DFT (PBEsol) run on tetragonal GeSi₅N₈ (I4̄, tetragonal), under biaxial strain of +1.5% in the (100) plane finished: mean electron effective mass = 0.75 electron masses
r2SCAN+SOC run on rhombohedral ZrNbC₂ (R3̄m, rhombohedral) finished: density of states within about 0.2 eV of the Fermi level = 0.308 states/eV per atom, mean Fermi velocity = 6.571 10⁵ m/s
DFT (PBEsol) run on trigonal MoIr (P3̄m1, trigonal) finished: formation energy = -0.07 eV per atom
DFT (PBEsol) run on tetragonal YAlGa₂N₄ (I4̄, tetragonal) finished: volume = 12.5 Å³ per atom